Calculations on the point defect Ag_Au in NiAu₂ in I4/mmm (1 in every 18 substituted) with DFT-PBEsol yield a substitution energy of 0.1 eV. With r²SCAN+D3(BJ), we obtain for the point defect C_Si in Ca₃SiO in Imma (1 in every 6 substituted) (remark: doubtful: it includes the strain energy of another functional's geometry) a substitution energy of 3.4 eV. With MACE-MPA-0 (machine-learned potential), we obtain for the point defect Al_Sn in SnGe₄SSe₄ in R3m (1 in every 4 substituted) a substitution energy of -0.4 eV. With MS0, we obtain for the point defect Cu_Mo in β-Mn-type Mo₃Al₂C (1 in every 12 substituted) (remark: doubtful: it includes the strain energy of another functional's geometry) a substitution energy of 0.7 eV. With PET-MAD-S 1.6 (machine-learned potential), we obtain for the point defect Au_Nb (6-fold site) in Nb₃B₂ in P4/mbm (1 in every 18 substituted) a substitution energy of 3.9 eV. Calculations on the point defect Co_Ni (next to 2 Fe, 2 Mn and 8 Ni) in MnFeNi₆ in P4/mmm (1 in every 24 substituted) with DFT-PBEsol yield a substitution energy of 0.2 eV. With DFT (LDA), we obtain for the point defect Bi_Mg (site 2 of 3) in Mg₃Cd₃SSe₅ in Cm (1 in every 9 substituted) (remark: doubtful: it includes the strain energy of another functional's geometry) a substitution energy of 3.6 eV. With rev-vdW-DF2, we obtain for Rb substituting for Cs in Cs2SbOF5 in I4mm (1 in 8) a substitution energy of 0.2 eV. With DFT-r2SCAN, we obtain for Ca substituting for Y in Mg3Y2Cu in R-3m (1 in 8) a substitution energy of 0.2 eV. Calculations on the point defect Ru_Ta (site 1 of 3) in Ta₃Nb₂C₂N₃ in P3m1 (1 in every 12 substituted) with DFT-r2SCAN yield a substitution energy of 1.2 eV. With PET-OMAD-S (machine-learned potential), we obtain for the point defect As_Sn in Ca₂Pd₄SnSi₃ in P-4m2 (1 in every 4 substituted) a substitution energy of -0.1 eV. Calculations on the point defect As_S (site 1 of 7) in Mg₂Zn₆S₇Se in Pm (1 in every 14 substituted) with r²SCAN+D3(BJ)-ATM yield a substitution energy of 2.8 eV. With r²SCAN+D3(BJ), we obtain for Ba substituting for Rb in RbKPdBr4 in Pmmm (1 in 8) a substitution energy of -2.2 eV. Calculations on the point defect Al_Mg (next to 8 Au and 6 Mg) in Mg₄YAu₅ in P4/mmm (1 in every 16 substituted) with DFT-r2SCAN yield a substitution energy of 0.4 eV. With r²SCAN+D4, we obtain for the point defect S_O in 3R-silver aluminum oxide (1 in every 26 substituted) (remark: doubtful: the cell isn't fully relaxed) a substitution energy of 3.9 eV. Calculations on the point defect As_Se (site 2 of 4) in TlSbSe₂ in P1 (1 in every 24 substituted) with MACE-MPA-0 (machine-learned potential) yield a substitution energy of 1.2 eV. Calculations on the point defect Cl_Se in Hg₄S₂SeTe in Pmm2 (1 in every 4 substituted) with DFT-PBEsol yield a substitution energy of -0.2 eV. Calculations on the point defect Hf_Ca in CaSnO₃ (calcium tin oxide) in R-3 (1 in every 6 substituted) with DFT (LDA) (remark: doubtful: it includes the strain energy of another functional's geometry) yield a substitution energy of 0.2 eV. With PET-OMat-S (machine-learned potential), we obtain for Au substituting for Pd in La2Pd2Pb in P4/mbm (1 in 12) a substitution energy of 0.0 eV. With DFT-r2SCAN, we obtain for Sb substituting for As (8-fold site) in Ca6As3O2 in Fmmm (1 in 9) a substitution energy of 0.8 eV. Calculations on the point defect Y_Zr in Be₁₇Zr₂ in R-3m (1 in every 4 substituted) with vdW-DF3-opt1 (remark: doubtful: it includes the strain energy of another functional's geometry) yield a substitution energy of 1.0 eV. With PET-OMAD-S (machine-learned potential), we obtain for Al substituting for In in Ti4InSnC2 in P-6m2 (1 in 4) a substitution energy of 0.1 eV. With r²SCAN+SOC, we obtain for the point defect Sb_As in La₅In₂As in I4/mcm (1 in every 4 substituted) (remark: doubtful: it includes the strain energy of another functional's geometry) a substitution energy of 0.0 eV. With DFT-HSE06, we obtain for the point defect Sb_Ga in GaN (gallium(III) nitride) (1 in every 18 substituted) a substitution energy of 5.0 eV.